When the reaction Co(CH3C(CH2)CH3)Cl* → CoCl* + CH3C(CH2)CH3* on Al/Co-terminated CoAl(110) is calculated with optB88-vdW//rev-vdW-DF2 (remark: the same calculation in rev-vdW-DF2 missed its lab check; the saddle has no imaginary mode on a rigid slab; the program warned about an electronic state), the activation energy (E_a) relative to the adsorbed reactant state is 0.74 eV.